Computed values

crystal	space group	theory	DOS within ~0.2 eV of EF [states/eV per atom]	spin polarization near the Fermi level [%]	maximum local spin moment [μ_B]
BaCo2As2	I4/mmm	PW91	0.909	22.71	0.228